| Formula | Symmetry | Case | Method | Remark | (−2/0) CTL above the VBM [eV] |
|---|---|---|---|---|---|
| rutile GeO2 | P42/mnm | Si on Ge's site next to a vacancy of Ge | DFT (r2SCAN) | the host may rearrange around Si_Ge–v_Ge(0); Si_Ge–v_Ge can rearrange into a lower defect | 0.52 |